Calculated properties

When Re on Sc's site in Al3Sc (space group Pm-3m) (rich limits set by the pure elements or spontaneous vacancies, ignoring other compounds) is calculated with r2SCAN meta-GGA (remark: not checked against measurements), the solution energy of Re under Al-rich conditions, relative to bulk Re is 0.59 eV and the solution energy of Re under Sc-rich conditions, relative to bulk Re is 2.56 eV. We ran HSE06 on r²SCAN geometries on an O atom (neighbours Ga at 1.87 Å (which has 4 O), In at 2.09 Å (4 O), In at 2.15 Å (5 O); 2.56 Å from the defect) at an O vacancy with one H 3.0 Å away (charge 0; as H on metal; the missing O was bonded to 2 In, 1 Ga and 1 Zn; the metals nearest to the vacant site are In at 1.9 Å, In at 2.0 Å, In at 2.6 Å, In at 2.9 Å and In at 3.4 Å) in amorphous In-Ga-Zn oxide (In:Ga:Zn = 2:3:1) (remark: a learned potential made the glass; the structure isn't a minimum in HSE06; this form is never the stable one in HSE06) and found that its s-channel spin population in the atom's projector augmented-wave sphere is 0.008 electrons and its spin-up minus spin-down p occupancy of the atom's PAW sphere is 0.070 electrons. When HF attack on a GeH2F-SiH3 cluster representing SiGe with Ge–Si bond rupture in aqueous medium (microsolvated by 3 additional H2O, c(etchant) = 1 mol/L, direct path without an adduct) is calculated with DLPNO-CCSD(T)/CBS//B3LYP-D4 plus ωB97M-V/SMD solvation (remark: this method missed its lab check; the change with temperature is unreliable; ωB97M-V's barriers for Ge and SiGe are far above those from measured etch rates), the log10(k_Eyring/s⁻¹) per bond at 80 °C with 1 mol/L etchant is -14.2. We ran DFT-LDA on cation-anion co-doped ZrO2 (Nb on 6.25% of metal sites, N on 3.12% of anion sites) in the antipolar orthorhombic Pbca phase (fully relaxed, single Zr30Nb2O62N2 SQS) (remark: not checked against measurements) and found that its E − E_Pca2_1 is -9.4 meV per formula unit. When an O atom (bonded to 1 H at 1.01 Å, 1 Ti at 2.05 Å and 2 Hf at 2.33 to 2.34 Å; bonded to the added H; 2.2 Å into the monoclinic HfO2(010) from the electrode's outer plane) at H on O's site (2.0 Å into the monoclinic HfO2(010) from the electrode's outer plane) in a stack of monoclinic HfO2(010) between TiN(001) electrodes with 7.5 more O per nm² is calculated with LAK ΔSCF on r²SCAN geometries (remark: atoms' shifts narrowly missed their lab check; one small model of the interface; includes a wider rearrangement of the stack; atoms move off their sites; the shift's zero is unsure by a few tenths of an eV), the ΔEB(O 1s) with respect to the mean EB 3 to 5.5 Å from the metal in monoclinic HfO2(010) without the defect is 0.48 eV. We ran r²SCAN+rVV10//rev-vdW-DF2 on SiH2Cl2 adsorbed on Si-terminated MnP-type RhSi(011) (axes b < a < c) precovered with 4.4 PF3 per nm² (1.58 nm² cell) (remark: the same calculation in rev-vdW-DF2 missed its lab check on clean surfaces) and found that its adsorption energy (negative values indicate binding) is -0.35 eV. We ran ωB97M-V/SMD//B3LYP-D4 with no outer waters on the aqueous equilibrium [La(H2O)9]³⁺ + C10H12N2O8⁴⁻ ⇌ [La(C10H12N2O8)(H2O)3]⁻ + 6 H2O (ligand, in any protonation state: ethylenediaminetetraacetate) (remark: this method missed its lab check; the method's mean absolute error on like measurements is 9.3 log units) and found that its lg K for complex formation at 25 °C is 36.9 and its ΔG° of reaction at 25 °C is -210.6 kJ mol⁻¹. We ran PBEsol on r²SCAN geometries on the recoil ejection of Cl from the surface of surface obtained by adding 9.1 Cl atoms per nm² to bare Cu(111) (momentum imparted along the outward normal to the topmost atom, Cl, held to the surface by 3 Cl-Cu bonds, 0.66 nm² surface cell at 0 K) (remark: the same calculation in r2SCAN missed its lab check on differences between elements' cohesive energies) and found that its frozen-geometry removal energy E_rem of neutral Cl is 2.96 eV.